Calculated properties

r2SCAN+rVV10 predicts that one Br atom on free-standing graphene with a four-atom hole (one C and its three neighbours) whose 6 rim atoms each carry one H (at the TS for diffusion through the layer) (remark: within the noise) has a harmonic wavenumber ν̃ of the 3rd highest guest mode (rigid sheet) of 44 cm^-1.